First-principles data

Task: estimate the LAK on r2SCAN geometries result for an O atom (bonded to 1 In, 1 Ga and 1 Zn; 2.42 Å from the defect) at an O vacancy holding two H (charge 0; as two H on metals; the missing O was bonded to 1 In and 2 Ga; nearest metals Ga at 1.6 Å, In at 2.2 Å, Ga at 2.5 Å, Zn at 2.9 Å and Ga at 3.6 Å) in low-density amorphous structure of InGaZnO4 at 5.53 grams per cubic centimetre (remark: such values missed their lab check; a learned potential made the glass).
Answer: ¹⁷O quadrupolar coupling constant C_Q 4.81 MHz

Task: estimate the HSE06 on r2SCAN geometries result for an O atom (bonded to 1 In, 1 Ga and 1 Zn at 1.83 to 2.21 Å) (the higher in coupling of 2 such) in amorphous InGaZnO_x (In/Ga/Zn molar ratio 4/2/3) (sample 3, generated by quenching, no defect introduced) (remark: such values missed their lab check; a learned potential made the glass).
Answer: ¹⁷O quadrupolar coupling constant C_Q 6.00 MHz

Q: What does HSE06 on r2SCAN geometries give for an O atom (neighbours Ga at 1.94 Å (which has 4 O), In at 2.07 Å (5 O), In at 2.24 Å (5 O), In at 2.39 Å (6 O); 2.27 Å from the defect) at an O vacancy holding one H (charge +1; as H on metal; the missing O was bonded to 2 In and 1 Ga; nearest metals Ga at 1.6 Å, In at 2.2 Å, In at 2.6 Å, In at 3.2 Å and In at 3.6 Å) in amorphous InGaZnO_x (In/Ga/Zn molar ratio 3/1/1) (remark: such values missed their lab check; a learned potential made the glass)?
A: The ¹⁷O quadrupolar coupling constant C_Q is 2.56 MHz and the EFG asymmetry parameter η is 0.55.

Task: estimate the r2SCAN result for an O atom (bonded to 1 In and 3 Zn; 2.87 Å from the defect) at an O vacancy (charge 0; the missing O was bonded to 1 In and 2 Zn; nearest metals Zn at 1.6 Å, Zn at 1.7 Å, In at 1.9 Å, Zn at 3.0 Å and Zn at 3.0 Å) in amorphous InGaZnO_x (In/Ga/Zn molar ratio 1/3/6) (remark: such values missed their lab check; a learned potential made the glass).
Answer: ¹⁷O quadrupolar coupling constant C_Q -2.98 MHz and EFG asymmetry parameter η 0.72